Computed values

Task: estimate the LAK result for SrMg₄Si₃ in P4/mmm.
Answer: density of states within about 0.2 eV of the Fermi level 0.060 states/eV per atom

Task: estimate the DFT-PBEsol result for Ag4SbAs in P4mm (-1.5% uniaxial strain along [100]).
Answer: density of states within about 0.2 eV of the Fermi level 0.421 states/eV per atom

Q: What does DFT-PBE give for rhombohedral Sb in R-3m (-2% biaxial strain in the (0001) plane) (remark: doubtful)?
A: The density of states within about 0.2 eV of the Fermi level is 0.127 states/eV per atom.

Task: estimate the DFT-PBE result for WMo₂ in P3̄m1 ([0001] axis strained uniaxially by -1.5%).
Answer: density of states within about 0.2 eV of the Fermi level 0.561 states/eV per atom, mean Fermi velocity 7.413 10⁵ m/s, energy relative to the unstrained cell 3.629 meV/atom and uniaxial stress, positive in tension -4.914 GPa

Task: estimate the DFT-PBEsol result for Cr₃Fe₃Ni₂C₂ in P4̄m2 ([110] axis strained uniaxially by -1.6%) (remark: doubtful).
Answer: density of states within about 0.2 eV of the Fermi level 1.051 states/eV per atom, spin polarisation near the Fermi level -18.94 %, largest spin moment on one atom 1.629 μB, energy relative to the unstrained cell 2.473 meV/atom and uniaxial stress, positive in tension -4.675 GPa

Task: estimate the MS2 result for Ru₂CoAl₃ in P3̄m1.
Answer: density of states within about 0.2 eV of the Fermi level 0.467 states/eV per atom

Q: What does SCAN give for HfRhGe in P6̄2m (under biaxial strain of -1% in the (0001) plane)?
A: The density of states within about 0.2 eV of the Fermi level is 0.533 states/eV per atom.

Q: What does DFT (LDA) give for FeCoB₂ in Pmn2₁?
A: The density of states within about 0.2 eV of the Fermi level is 0.641 states/eV per atom, the spin polarisation near the Fermi level is -66.69 % and the largest spin moment on one atom is 1.119 μB.

Q: What does PBE+D3 give for In₂SSeTe in R3m (lattice parameters set to Sb₂SSeTe values)?
A: The density of states within about 0.2 eV of the Fermi level is 0.244 states/eV per atom.

Q: What does DFT (LDA) give for BaNi2P2 in I4/mmm (+2% biaxial strain in the (001) plane)?
A: The density of states within about 0.2 eV of the Fermi level is 0.722 states/eV per atom.

Q: What does DFT-PBEsol give for BaSrFeBiO6 in F-43m (remark: not the ground state; doubtful)?
A: The density of states within about 0.2 eV of the Fermi level is 0.150 states/eV per atom and the spin polarisation near the Fermi level is -80.43 %.

Q: What does DFT-r2SCAN give for ZrWTi₂C₄ in R3̄m (under biaxial strain of +1.5% in the (0001) plane)?
A: The density of states within about 0.2 eV of the Fermi level is 0.265 states/eV per atom, the energy relative to the unstrained cell is 8.424 meV/atom and the mean in-plane stress, positive in tension is 8.364 GPa.

Task: estimate the vdW-DF-cx result for Sr₂Hg₄CdIn in R3̄m ([11̄00] axis strained uniaxially by +0.8%).
Answer: density of states within about 0.2 eV of the Fermi level 0.396 states/eV per atom, energy relative to the unstrained cell 0.263 meV/atom and uniaxial stress, positive in tension 0.325 GPa

Q: What does DFT (LDA) give for RuNi in P4/mmm (-1.5% uniaxial strain along [100])?
A: The density of states within about 0.2 eV of the Fermi level is 1.333 states/eV per atom, the mean Fermi velocity is 3.778 10⁵ m/s, the energy relative to the unstrained cell is 2.589 meV/atom and the uniaxial stress, positive in tension is -4.955 GPa.

Task: estimate the r2SCAN+rVV10 result for HfTaC₂ in P4/mmm.
Answer: density of states within about 0.2 eV of the Fermi level 0.249 states/eV per atom and mean Fermi velocity 8.619 10⁵ m/s

Task: estimate the DFT-PBEsol result for a 2D sheet of ReWTe₄.
Answer: density of states within about 0.2 eV of the Fermi level 0.329 states/eV per atom

Task: estimate the DFT-PBEsol result for Ta4NbN5 in P-6m2.
Answer: density of states within about 0.2 eV of the Fermi level 0.040 states/eV per atom

Task: estimate the DFT-PBEsol result for Ta₃Ge₄Si₂ in C222.
Answer: density of states within about 0.2 eV of the Fermi level 0.379 states/eV per atom

Q: What does TPSS give for ZnSiN₂ in P6̄m2 (under 2 GPa pressure)?
A: The density of states within about 0.2 eV of the Fermi level is 0.367 states/eV per atom and the mean Fermi velocity is 3.535 10⁵ m/s.

Task: estimate the optB88-vdW result for CuAuZn₂Ge₂ in R3m (uniaxial [0001] strain of -3%, laterally clamped).
Answer: density of states within about 0.2 eV of the Fermi level 0.294 states/eV per atom

Q: What does DFT-PBE give for Cr₂PI in Pmn2₁ ([001] axis strained uniaxially by +1%)?
A: The density of states within about 0.2 eV of the Fermi level is 0.670 states/eV per atom, the largest spin moment on one atom is 3.086 μB, the energy relative to the unstrained cell is 0.378 meV/atom and the uniaxial stress, positive in tension is 0.579 GPa.

Q: What does DFT-r2SCAN give for CrRu₃Si₄ in R3 (lattice parameters set to CrCo₃Si₄ values)?
A: The density of states within about 0.2 eV of the Fermi level is 0.565 states/eV per atom.

Q: What does LAK give for W2VN3 in P-6?
A: The density of states within about 0.2 eV of the Fermi level is 0.614 states/eV per atom.

Q: What does DFT-PBE give for CoAl in R-3m (remark: doubtful)?
A: The density of states within about 0.2 eV of the Fermi level is 0.876 states/eV per atom and the mean Fermi velocity is 2.504 10⁵ m/s.